Crystal; Symmetry; expt.; Functional; Result
tetragonal CaCl2; P4_2/mnm; CaCl2 (Pnnm): band gap 10.5 eV (single crystal, XPS and quantum yield); hybrid DFT (HSE06); theoretical band gap 6.9 eV
orthorhombic Pd2Te; Pnma; -; DFT (r2SCAN); bulk modulus 111 GPa
trigonal PbAs4Te7; P-3m1; -; r²SCAN+rVV10; theoretical band gap 0.5 eV
cadmium dolomite (MgCd(CO3)2); -; -; DFT (r2SCAN); "energy above hull 0.0 meV/atom; cohesive energy 5.37 eV/atom; density 4.14 g/cm³"
orthorhombic YCu4Ga; Cmmm; -; DFT (r2SCAN); "shear modulus 54.2 GPa; Young's modulus 141 GPa; Poisson ratio 0.30; density 7.63 g/cm³; hydrostatic bulk modulus 120 GPa; universal anisotropy index 0.05"
orthorhombic Sc4RuRh3; Pmmm; -; DFT (r2SCAN); "mean Bader charge (Sc) 1.55 e; mean Bader charge (Ru) -1.55 e; mean Bader charge (Rh) -1.55 e"
tetragonal FeNi14P; P4/mmm; -; DFT (r2SCAN); energy of formation -0.1 eV per atom
cubic Ti3GaC; Pm-3m; -; DFT (r2SCAN); "elastic constant (C11) 349 GPa; elastic constant (C12) 71.8 GPa; elastic constant (C44) 88.0 GPa"
monoclinic Co4Ni2Pd3; C2/m; -; DFT (r2SCAN); "field gradient Vzz (Ni) 1.22 ×10²¹ V/m²; field gradient's asymmetry (Ni) 0.23; quadrupole coupling size (Ni) 4.79 MHz; highest NQR line (Ni) 2.42 MHz"
monoclinic NiSb2Se4; C2/m; -; r²SCAN+rVV10; bulk modulus 29 GPa
orthorhombic FrP7; Pbcm; -; r²SCAN+rVV10; "mean Bader basin volume (Fr) 42.1 Å³; mean Bader basin volume (P) 24.6 Å³"
C14 Laves phase Mg2Cu3Si; -; -; DFT (r2SCAN); "mean Bader charge (Mg) 1.59 e; mean Bader charge (Cu) -0.77 e; mean Bader charge (Si) -0.88 e"
C11H11NOS2; P-1; -; r²SCAN+rVV10; "elastic constant (C11) 29.7 GPa; elastic constant (C12) 9.1 GPa; elastic constant (C13) 10.8 GPa; elastic constant (C22) 17.0 GPa; elastic constant (C23) 9.0 GPa; elastic constant (C33) 18.9 GPa"
trigonal LiPdGaF6; P-31c; -; DFT (r2SCAN); "quadrupole coupling size (Ga) 4.14 MHz; highest NQR line (Ga) 2.07 MHz; field gradient Vzz (F) 10.7 ×10²¹ V/m²; field gradient's asymmetry (F) 0.62"
tetragonal Y2Ni3AuSn4; P-4m2; -; DFT (r2SCAN); mean interband ε2 from 800 to 2500 nm 26
trigonal NaCaVCl6; P-31c; -; r²SCAN+U+rVV10; "other spins edge below the valence band top 0.79 eV; other spins edge above the conduction band bottom 1.24 eV"